{"compound": "breaking of the Si-O bond in a cluster model of SiO2, Si(OH)3-OSi(OH)2F, on reaction with HF2⁻ in the aqueous phase", "system": "3 further explicit waters, etchant at 1 mol/L, associative path", "method": "r²SCAN-D4/SMD//B3LYP-D4", "remark": "this method missed its lab check; the change with temperature is unreliable", "log10 of the Eyring rate per bond in s⁻¹ (80 °C, 1 mol/L of etchant)": 4.7}